## monoclinic HfSe3 in #11, uniaxially strained by -1% along [100]
r2SCAN+D3(BJ) results
cell volume per atom: 23 Å³ per atom

## tetragonal Cr2LuYO8 in #119, FM
OFR2 results
electronic density of states near the Fermi level (within about 0.4 eV): 0.386 states/eV per atom
near-E_F spin polarization: 98.76 %
largest local spin magnetic moment μ_spin: 0.937 μB

## monoclinic Sn3HfS4Se2Te2 in #8
HSE06+D3(BJ) results
calculated electronic band gap: 0.0 eV

## NiAl2S4 in C2/m
HISS results
net spin moment: 0.0 μB/atom